First-principles data

Compound, Symmetry, System, Method, Remark, Result, measured
ZnMgO2, R3m, "(0001) biaxial strain, ε = +3%", PET-OMat-S+D3(BJ) (machine-learned potential), -, E(ε) − E(0) 15.87 meV atom⁻¹; average of the two in-plane principal stresses (tension taken as positive) 6.993 GPa, -
MoTiCN, P3m1, "(10-10) biaxial strain, ε = -2.4%", PBEsol, "doubtful: the k-mesh, or the interpolation on it, may be too coarse", density of states within about 0.2 eV of the Fermi energy 0.355 states/eV per atom, -
Cs2Zn3N2Te, P6/mmm, -, HSE06@PBE, -, calculated minimum direct band gap 1.348 eV, -
SnO, Pnma, -, rVV10, -, calculated VBM–CBM gap 1.50 eV, "SnO (P4/nmm): band gap = 0.7 eV (indirect, optical absorption)"
TaAlO4, P1, "Cm-type order, 62% pairs of dissimilar atoms", HSE03, -, calculated VBM–CBM gap 5.10 eV, -
AlB6N7, Fmm2, under an applied pressure of 1 GPa, LDA, -, directional harmonic mean hole mass ⟨1/mh*⟩⁻¹ 1.125 m_0, -
AlGa2Sb3, C2221, -, PET-OMAD-S+D3(BJ) (machine-learned potential), -, Voigt–Reuss–Hill shear modulus 27.19 GPa; Young's modulus (Voigt–Reuss–Hill average) 69.87 GPa; Poisson's ratio (Hill) 0.285; calculated Vickers hardness (empirical relation) 4.106 GPa; isotropic aggregate VP 4.128 km/s; transverse acoustic velocity vT in polycrystalline form 2.264 km/s, -
PtCrSe2, P-3m1, -, PBE, -, density of states within about 0.2 eV of the Fermi energy 0.704 states/eV per atom; average Fermi velocity 4.299 10⁵ m/s; spin polarisation in the vicinity of the Fermi level 22.66 %; maximum local spin moment 3.049 μB, -